Computed values

crystal, space group, case, functional, strain energy [meV/atom], uniaxial normal stress (compression negative) [GPa]
lanthanum zirconium oxide, #227, uniaxial strain ε = +1% along [111], DFT (PBEsol), 0.983, 2.299